Zn5MgS4Se2 [P3m1, no. 156] was studied in MACE-MPA-0+D3(BJ) (machine-learned potential), where its volume equals 21 Å³/atom.
CrSr2O2Cl2 [I4/mmm, no. 139] was studied in DFT (r2SCAN) (remark: not the ground state), where its formation energy equals -2.7 eV/atom.
Ca2N2Cl [C2/c, no. 15] was studied in DFT (r2SCAN), where its volume equals 17 Å³/atom.
AlN [F-43m, no. 216] (+3.6% [001]/[110] shear strain) was studied in DFT (r2SCAN), where its energy relative to the unstrained cell equals 8.287 meV/atom and its shear stress equals 7.069 GPa.
AgGaSeTe [Cc] was studied in DFT (r2SCAN), where its theoretical smallest direct gap equals 0.758 eV.
Within GW (G0W0@HSE06), ordered Hf0.5Ti0.5SSe [P1, no. 1] is found to have a theoretical band gap of 0.9 eV.
Within DFT-PBEsol, 2H-SiC (-4.5% [0001] uniaxial strain) is found to have a static dielectric constant of 11. Experimentally, unstrained SiC (hexagonal, P63mc) has a static permittivity of 10 (300 K).
Within AM05, W2HfSi6 [C222, no. 21] is found to have a formation energy of -0.5 eV/atom.
YCdAsSe [R3m, no. 160] was studied in RPA@r2SCAN, where its formation energy equals -0.9 eV/atom.
Within MACE-MPA-0 (machine-learned potential), Co2Zn2N [P4/mmm, no. 123] (remark: doubtful: the cell and its end members may not have kept one structure) is found to have an energy of mixing from Co4N and Zn4N in the Pm-3m structure of -88.32 meV/atom.
Sc2S2Te [Immm, no. 71] was studied in PET-OMAD-S (machine-learned potential), where its formation energy equals -1.7 eV/atom.
Zn3MnSe4 [P-43m, no. 215] was studied in DFT (LDA), where its hole mass (harmonic mean over directions) equals 0.712 m_e and its largest spin moment on one atom equals 3.856 μB.
Within BLYP, ZnCu2La2 [Immm, no. 71] is found to have a density of states within about 0.2 eV of the Fermi level of 0.849 states/eV per atom.
Within DFT-PBEsol, AlAg4Sc [F-43m, no. 216] is found to have a shear modulus (Hill average) of 43.27 GPa, a Young's modulus (Hill average) of 114.5 GPa, an elastic constant C11 of 148.7 GPa, an elastic constant C12 of 87.55 GPa, an elastic constant C44 of 54.62 GPa and a Poisson's ratio (Hill average) of 0.323.
L12 Ir3Ti was studied in DFT-PBEsol, where its density of states within about 0.2 eV of the Fermi level equals 0.668 states/eV per atom and its mean Fermi velocity equals 4.886 10⁵ m/s.
Within hybrid DFT (HSE06), MgScZnSn [F-43m] (remark: without LO-TO splitting) is found to have a highest zone-center phonon frequency of 200 cm-1.